## Sn₄AuNi [P4/mmm, No. 123], (101) surface, 7.4 Å film
PBEsol results
surface energy γ: 0.53 J/m^2

## Sn₂Pb₃SeTe₄ [I4/mmm, No. 139], (100) surface, 6.7 Å film
MACE-MPA-0 (machine-learned potential) results
surface energy γ: 0.35 J/m^2

## Fr2Ni3Te4 [Fmmm], (110) surface, 11.4 Å film
BEEF-vdW results
remark: doubtful: it includes the strain energy of another functional's geometry
surface energy γ: 0.50 J/m^2

## SrNi2Si2 [I4/mmm], (101) surface, 7.5 Å film
r²SCAN results
surface energy γ: 1.10 J/m^2

## TaHfVC₃ [I4mm, No. 107], (100) surface, 9.4 Å film
HISS+SOC results
remark: doubtful: it includes the strain energy of another functional's geometry
surface energy γ: 3.28 J/m^2

## Sn₃InSe₄ [P4/mmm, No. 123], (110) surface, 8.9 Å film
LDA results
remark: doubtful: it includes the strain energy of another functional's geometry
surface energy γ: 0.37 J/m^2

## Al₄CuNi [P3̄m1, No. 164], (101̄0) surface, 4.9 Å film
MACE-MPA-0 (machine-learned potential) results
surface energy γ: 1.05 J/m^2

## AlAuS₂ [P2/c, No. 13], (110) surface, 12.6 Å film
r2SCAN+D4 results
surface energy γ: 0.81 J/m^2